Calculations on HfZrRuCo intermetallic (F$\bar{4}$3m, No. 216) with WC yield a magnetic moment of 0.23 μB per atom.
Calculations on TiNbCo$_{2}$Cu intermetallic (Ama2, No. 40) with MACE-MPA-0 (machine-learned potential) yield a volume of 13.7 Å³ per atom.
With DFT-PBEsol, we obtain for CaCuFeGe$_{2}$ (calcium copper iron germanide) (I$\bar{4}$m2, No. 119) (remark: not the ground state) a volume of 16.8 Å³ per atom.
With PET-OMat-S (machine-learned potential), we obtain for SrPtCuZn intermetallic (R3m, No. 160) a formation energy of -0.50 eV per atom.
With DFT-HSE06, we obtain for La$_{3}$Zn$_{4}$Si$_{2}$ (lanthanum zinc silicide) (P$\bar{6}$2m, No. 189) (in the Sc$_{3}$Zn$_{4}$Si$_{2}$ lattice) a density of states within about 0.2 eV of the Fermi level of 0.302 states/eV per atom, a shear modulus (Hill average) of 69.13 GPa, a Young's modulus (Hill average) of 183.7 GPa, an elastic constant C11 of 219.8 GPa, an elastic constant C12 of 124.4 GPa and an elastic constant C13 of 170.7 GPa.
Calculations on ordered NiBr$_{0.5}$Cl$_{1.5}$ (P$\bar{1}$, No. 2) (P$\bar{1}$ configuration, 43% heteroatomic pairs) with r2SCAN+rVV10 yield an energy relative to the P1 order with 50% unlike pairs of 2.147 meV/atom.
Calculations on GaAl5P5Sb (P3m1) with PET-OMat-S (machine-learned potential) yield a volume of 22.2 Å³ per atom.
Calculations on Ti$_{3}$Rh$_{6}$SnPb$_{2}$ intermetallic (Immm, No. 71) with MACE-MPA-0 (machine-learned potential) yield a volume of 16.3 Å³ per atom.
Calculations on La$_{3}$FeGaS$_{7}$ (lanthanum iron gallium sulfide) (P6$_{3}$, No. 173) (treated as non-magnetic) with DFT-PBEsol yield an energy relative to the ferromagnetic start of -0.05 meV per Fe atom.
Calculations on Sr$_{3}$Sc$_{2}$O$_{6}$ (strontium scandium oxide) (I4/mmm, No. 139) with MACE-MPA-0 (machine-learned potential) yield an elastic constant C44 of 44.81 GPa, a Poisson's ratio (Hill average) of 0.286, a longitudinal speed of sound in a polycrystal of 6.173 km/s, a transverse speed of sound in a polycrystal of 3.377 km/s and an elastic Debye temperature of 450.4 K.
With PBEsol+DMFT, we obtain for Nb$_{2}$NiBi intermetallic (P2$_{1}$/m, No. 11) (-0.5% biaxial strain parallel to (010)) a largest lasting moment of a d shell in the paramagnet of 0.136 μB, a largest instantaneous moment of a d shell of 1.749 μB and a mass enhancement of the quasiparticles of 1.228.
Calculations on ordered Cs$_{1.5}$Li$_{1.5}$As (R$\bar{3}$m, No. 166) with rMGGAC yield an electron effective mass of 0.27 electron masses.